DFT results

wurtzite aluminium nitride, pair made of a vacant Al site and an O-for-N substitution, charge +1, spin 3/2, about Cs symmetry, nucleus: Al with 4 N at 1.87 to 1.88 Å, 1.88 Å from the atom with the most spin, mean of 2 alike, the lower in isotropic coupling's size of 2 such by DD-PBE0 on HSE06 geometries (remark: a state with opposed spins is lower; the ground state is unsure) -> quadrupole coupling eQVzz/h of ²⁷Al -3.06 MHz, net spin on the atom (in its Voronoi cell) 0.001 electrons
sapphire (aluminum(III) oxide), pair made of a H interstitial defect and a vacant Al site, charge 0, spin 1, about C1 symmetry, nucleus: Al with 6 O at 1.82 to 1.99 Å, 4.91 Å from the atom with the most spin by HSE06 (remark: the ground state is unsure) -> quadrupole coupling eQVzz/h of ²⁷Al 3.23 MHz, field-gradient asymmetry η 0.38, net spin on the atom (in its Voronoi cell) -0.006 electrons, net s spin on the atom (in its PAW sphere) -0.003 electrons, net p spin on the atom (in its PAW sphere) -0.004 electrons, net d spin on the atom (in its PAW sphere) -0.001 electrons